First-principles data

Task: estimate the vdW-DF2 result for HfIrCoAl (space group I-4m2).
Answer: DOS within ~0.4 eV of EF 0.418 states/eV per atom, spin polarization around the Fermi energy 34.57 % and maximum local spin moment 0.937 μ_B

Q: What does r2SCAN-L give for a neutral W-on-Zr antisite (W_Zr) (site 3 of 3) in Zr3W3Al2C4 (space group P3m1) (48-site supercell, all Δμ = 0 relative to the elemental phases) (remark: doubtful: it includes the strain energy of another functional's geometry)?
A: The defect formation enthalpy ΔHf is 2.8 eV.

Task: estimate the PBEsol result for the (101) surface of Nb5WMn4 (space group P4/mmm) (6.0 Å film) (remark: doubtful: the cells may be in different spin or electronic states, so their differences needn't come from the stated change).
Answer: DOS within ~0.2 eV of EF 1.078 states/eV per atom

Q: What does optB88-vdW give for a Se-on-S substitution (Se_S) in 2H-NbS2 (1 in every 16 substituted) (remark: doubtful: it includes the strain energy of another functional's geometry)?
A: The substitutional energy is 0.6 eV.